formula	symmetry	theory	magnetic moment per atom [μB per atom]
Ti3MnPd12	#123	r²SCAN	0.3
BaSrAmHfO6	#2	r²SCAN	0.5
Y2Mn4Al3C3	C2/c	r²SCAN	0.0
BaSr2TcO6	#7	r²SCAN	0.1
HgNpSnCl6	P312	r2SCAN+rVV10	0.3
ordered Ta0.5Nb0.5Ni7	#123	r²SCAN	0.3
Rb2NaMnI6	#166	r2SCAN+U+rVV10	0.0
MnPd3In	C2/c	r²SCAN	0.0
KO2	#15	r²SCAN	0.0
La11Fe4Ga9	#65	r²SCAN	0.0
VRuIrGa	#216	r²SCAN	0.2
Ba5Sr6	#71	r²SCAN	0.0